Ga4HgInTe8 (P-42m) was studied in BEEF-vdW, where its formation energy per atom equals -0.27 eV per atom.
Within revTPSS, Ba2Br6Cd (P-31m) (remark: doubtful: it includes the strain energy of another functional's geometry) is found to have a formation energy per atom of -1.82 eV per atom.
Within DFT (LDA), Ni7Sn3 (C2/m) (remark: doubtful: it includes the strain energy of another functional's geometry) is found to have a formation energy per atom of -0.10 eV per atom.
Within vdW-DF2, Co3PtSi4Zr2 (P-4m2) is found to have a formation energy per atom of -0.56 eV per atom.
Within DFT (LDA), C4Ta3W (Pm-3m) (remark: doubtful: it includes the strain energy of another functional's geometry) is found to have a formation energy per atom of -0.47 eV per atom.
AgSc2AlO5 (P3m1) was studied in DFT-r2SCAN (remark: doubtful: it includes the strain energy of another functional's geometry), where its formation energy per atom equals -2.79 eV per atom.
Within DFT (LDA), CaLaTe4Y2 (P2/m) (remark: doubtful: it includes the strain energy of another functional's geometry) is found to have a formation energy per atom of -1.51 eV per atom.
Within BEEF-vdW, CuHg2GaS4 (Aem2) (remark: doubtful: it includes the strain energy of another functional's geometry) is found to have a formation energy per atom of -0.33 eV per atom.
O6Sn2V (P42/mnm) was studied in LAK (remark: not the ground state; doubtful: it includes the strain energy of another functional's geometry), where its formation energy per atom equals -2.25 eV per atom.
Within PET-OMat-S (machine-learned potential), In2N7Sc2Y3 (I4/mmm) is found to have a formation energy per atom of -1.20 eV per atom.
Cs2F5Ir (P4/mmm) was studied in MS1 (remark: doubtful: it includes the strain energy of another functional's geometry), where its formation energy per atom equals -2.05 eV per atom.
Within RPA@r²SCAN, Cu2ScZn (Fm-3m) (remark: doubtful: it includes the strain energy of another functional's geometry) is found to have a formation energy per atom of -0.25 eV per atom.
MoO2V (R-3m) was studied in SOGGA, where its formation energy per atom equals -1.57 eV per atom.
Within DFT-r2SCAN, HfZr2C2 (P3m1) (remark: doubtful: it includes the strain energy of another functional's geometry) is found to have a formation energy per atom of -0.89 eV per atom.
CoCu2GeTe4 (I-42m) was studied in DFT-HSE06 (remark: not the ground state; doubtful: it includes the strain energy of another functional's geometry), where its formation energy per atom equals -0.27 eV per atom.
Ni4Re (I4/m) was studied in optB86b-vdW, where its formation energy per atom equals -0.07 eV per atom.